Computed values

| formula | symmetry | case | method | remark | result |
|---|---|---|---|---|---|
| 3C-SiC | F-43m | +0.5% (111) biaxial strain | GGA-PBEsol | - | energy relative to the unstrained cell 0.863 meV/atom; mean in-plane stress, positive in tension 2.906 GPa |
| SiGe | R-3m | +3% (11-20) biaxial strain | PET-OMat-S (machine-learned potential) | - | energy relative to the unstrained cell 19.54 meV/atom; mean in-plane stress, positive in tension 4.532 GPa |
| InAlBP3 | Cm | under uniaxial strain of -1.2% in the [010] direction | WC | - | energy relative to the unstrained cell 1.244 meV/atom; uniaxial stress, positive in tension -1.712 GPa |
| In3AlAs4 | P3m1 | +1.5% biaxial strain in the (0001) plane, other dimensions held | LDA | - | energy relative to the unstrained cell 5.285 meV/atom; mean in-plane stress, positive in tension 2.096 GPa |
| Li2AgBiBr6 | R3 | +1% biaxial strain in the (0001) plane | LDA | - | energy relative to the unstrained cell 0.672 meV/atom; mean in-plane stress, positive in tension 0.435 GPa |
| ScAl3N4 (scandium aluminum nitride) | R3m | -0.75% (0001) biaxial strain | GGA-PBEsol | - | energy relative to the unstrained cell 1.636 meV/atom; mean in-plane stress, positive in tension -3.109 GPa |
| ScGaAlN3 (scandium gallium aluminum nitride) | Imm2 | under uniaxial strain of +1.5% in the [010] direction | SCAN+rVV10 | - | energy relative to the unstrained cell 1.956 meV/atom; uniaxial stress, positive in tension 3.770 GPa |
| Cu4Hg2SiGeS8 | Pm | under uniaxial strain of -0.5% in the [100] direction | GGA-PBEsol | - | energy relative to the unstrained cell 0.185 meV/atom; uniaxial stress, positive in tension -0.622 GPa |
| AlN (aluminum nitride) | - | under uniaxial strain of +2% in the [0001] direction | GGA-PBEsol | - | energy relative to the unstrained cell 4.128 meV/atom; uniaxial stress, positive in tension 6.508 GPa |
| BiN2F5 | Immm | sheared by +1.2% between the [010] and [100] axes | LDA | doubtful: it relaxed to a cell whose proportions differ from the given one's by over 8% | energy relative to the unstrained cell -0.003 meV/atom; shear stress 0.098 GPa |
| tetragonal zircon BiVO4 | I41/amd | (001) plane strained biaxially by +2.25%, remaining dimensions unchanged | LDA | - | energy relative to the unstrained cell 10.60 meV/atom; mean in-plane stress, positive in tension 5.329 GPa |
| rock-salt TaC | Fm-3m | under uniaxial strain of +3% in the [111] direction | LAK | doubtful | energy relative to the unstrained cell 13.89 meV/atom |
| InAlWO6 (indium aluminum tungsten oxide) | P-31c | (0001) plane strained biaxially by +3%, remaining dimensions unchanged | MACE-MPA-0 (machine-learned potential) | - | energy relative to the unstrained cell 26.10 meV/atom; mean in-plane stress, positive in tension 11.34 GPa |
| CdAlGaSe3Te | P1 | -1.5% (100) biaxial strain | PET-MAD-S 1.6+D3(BJ) (machine-learned potential) | - | energy relative to the unstrained cell 2.928 meV/atom; mean in-plane stress, positive in tension -1.161 GPa |
| CdLa3O (cadmium lanthanum oxide) | Pm-3m | under uniaxial strain of +1% in the [110] direction | PET-MAD-S 1.6 (machine-learned potential) | - | energy relative to the unstrained cell 0.713 meV/atom; uniaxial stress, positive in tension 0.855 GPa |
| Ge4C | R3m | +3% (0001) biaxial strain | HSE12 | - | energy relative to the unstrained cell 20.60 meV/atom; mean in-plane stress, positive in tension 5.705 GPa |